formula	symmetry	theory	remark	result
double perovskite Ba2CdWO6	Fm-3m	r2SCAN	-	ΔHf -2.64 eV/atom
LiZn2AlTe4	I-4	r2SCAN	-	net spin moment 0.00 μB/atom
monoclinic Cs4PbSe3	Cm	r2SCAN with spin-orbit coupling	-	valence-band-edge valley splitting calculated with r²SCAN 0.000 meV
rhombohedral Li7TaO6	R3	r2SCAN	without LO-TO splitting	ω_max(Γ) 757 cm⁻¹